Relaxed structures from a DFT study of these cases:
- solid Fe(C11H16N)2; molecular crystal
- gaseous Fe(C11H16N)2

They can include metastable forms, forms that only their symmetry keeps from distorting, and reference structures, such as a clean host or a free molecule. Many lattices were held, and may come from another functional.

The crystal (Fe(C11H16N)2), relaxed in rev-vdW-DF2 with the lattice free:
{"group": "P2_12_12", "cell": {"a": 10.248, "b": 13.71, "c": 6.726}, "sites": [["C", "4c", 0.0031, 0.7478, 0.0249], ["C", "4c", 0.0313, 0.7956, 0.6766], ["C", "4c", 0.0401, 0.8562, 0.0145], ["C", "4c", 0.0711, 0.1481, 0.5573], ["C", "4c", 0.0817, 0.3601, 0.7529], ["C", "4c", 0.0967, 0.39, 0.5489], ["C", "4c", 0.1103, 0.8634, 0.8136], ["C", "4c", 0.1147, 0.6856, 0.1095], ["C", "4c", 0.1354, 0.437, 0.874], ["C", "4c", 0.1681, 0.4801, 0.5443], ["C", "4c", 0.1931, 0.5092, 0.7455], ["Fe", "2b", 0, 0.5, 0.6929], ["H", "4c", 0.0239, 0.1, 0.4473], ["H", "4c", 0.0487, 0.0982, 0.0146], ["H", "4c", 0.0611, 0.3506, 0.4195], ["H", "4c", 0.0853, 0.2634, 0.117], ["H", "4c", 0.0921, 0.6072, 0.1006], ["H", "4c", 0.0972, 0.7559, 0.5736], ["H", "4c", 0.102, 0.8791, 0.1397], ["H", "4c", 0.1151, 0.9382, 0.755], ["H", "4c", 0.1294, 0.1025, 0.6589], ["H", "4c", 0.1322, 0.7048, 0.2664], ["H", "4c", 0.1354, 0.4387, 0.0359], ["H", "4c", 0.1389, 0.197, 0.4785], ["H", "4c", 0.1955, 0.5199, 0.4107], ["H", "4c", 0.2063, 0.6989, 0.0279], ["H", "4c", 0.2113, 0.8367, 0.8275], ["H", "4c", 0.2453, 0.5743, 0.7931], ["N", "4c", 0.029, 0.2733, 0.8167]]}

A free molecule (22 C, 1 Fe, 32 H and 2 N atoms), relaxed in rev-vdW-DF2:
57
pbc="F F F"
H 4.358 0.351 4.06
H 4.974 1.172 2.596
H 4.248 -0.446 2.468
H 0.368 3.167 1.765
H 0.833 4.168 0.361
H 0.277 2.486 0.127
H -3.751 -4.356 -1.599
H -4.719 -2.853 -1.563
H -3.684 -3.275 -0.181
H -0.807 -0.273 -3.543
H -1.66 1.286 -3.713
H -0.789 0.892 -2.203
H 1.767 2.888 3.633
H 3.487 2.813 4.07
H 4.165 3.415 1.775
H 2.773 4.491 2.055
H -1.851 -2.334 -3.973
H -3.44 -3.123 -3.88
H -4.531 -0.997 -3.261
H -3.38 -0.482 -4.519
H 2.03 0.569 3.289
H 2.807 2.786 -0.088
H -1.649 -3.082 -1.744
H -3.329 0.662 -2.031
H 0.96 -1.44 -2.143
H 1.472 -3.07 -0.019
H -0.902 1.057 2.378
H -0.762 -1.616 2.899
H 1.414 1.111 -1.352
H 2.242 -1.522 2.056
H -1.788 1.356 -0.164
H -1.565 -2.941 0.686
N 2.468 1.288 1.348
N -2.487 -1.166 -1.423
C 4.176 0.52 2.987
C 0.861 3.148 0.78
C -3.754 -3.302 -1.277
C -1.41 0.477 -3.008
C 2.77 2.633 3.256
C 3.084 3.439 1.987
C -2.816 -2.331 -3.442
C -3.463 -0.94 -3.523
C 2.804 1.171 2.772
C 2.317 2.674 0.898
C -2.597 -2.538 -1.932
C -2.7 -0.145 -2.452
C 1.291 -1.129 -1.153
C 1.569 -1.986 -0.039
C -1.158 0.25 1.694
C -1.093 -1.155 1.97
C 1.533 0.224 -0.733
C 1.983 -1.163 1.063
C -1.628 0.408 0.345
C -1.525 -1.86 0.794
C 2.02 0.207 0.622
C -1.916 -0.894 -0.2
Fe 0.105 -0.691 0.425

A free molecule (22 C, 1 Fe, 32 H and 2 N atoms), relaxed in rev-vdW-DF2:
57
pbc="F F F"
H 2.302 -3.381 0.893
H 3.641 -2.296 1.369
H 2.932 -2.17 -0.257
H 0.4 1.276 3.024
H 1.681 2.361 3.631
H 1.116 2.492 1.941
H -3.534 -0.949 2.035
H -4.45 -0.547 0.553
H -3.362 0.658 1.279
H -0.642 -2.127 -2.449
H -1.539 -1.861 -3.969
H -0.562 -0.545 -3.257
H 0.518 -1.106 3.162
H 1.721 -2.412 3.258
H 3.576 -0.784 3.321
H 2.368 -0.029 4.388
H -1.663 -2.921 -0.439
H -3.247 -2.952 0.369
H -4.32 -1.832 -1.553
H -3.226 -2.991 -2.347
H 0.706 -1.514 0.84
H 3.374 1.314 2.21
H -1.402 -0.932 0.813
H -3.085 -0.3 -2.895
H 2.521 3.056 -2.444
H 1.617 0.713 -3.489
H -0.514 4 -2.325
H -0.311 3.88 0.384
H 2.722 2.755 0.235
H 1.256 -1.028 -1.441
H -1.475 1.628 -3.197
H -1.144 1.422 1.174
N 2.109 0.044 1.108
N -2.148 -0.18 -1.016
C 2.699 -2.357 0.801
C 1.338 1.788 2.755
C -3.487 -0.414 1.072
C -1.225 -1.39 -3.024
C 1.537 -1.402 2.864
C 2.558 -0.366 3.359
C -2.61 -2.371 -0.314
C -3.264 -2.117 -1.681
C 1.683 -1.34 1.335
C 2.415 0.776 2.339
C -2.335 -0.953 0.215
C -2.459 -0.93 -2.235
C 2.288 2.15 -1.888
C 1.806 0.918 -2.437
C -0.78 3.153 -1.696
C -0.667 3.086 -0.27
C 2.397 1.989 -0.466
C 1.615 -0.006 -1.351
C -1.292 1.894 -2.159
C -1.11 1.783 0.149
C 2.036 0.636 -0.132
C -1.554 1.06 -1.015
Fe 0.476 1.674 -1.132
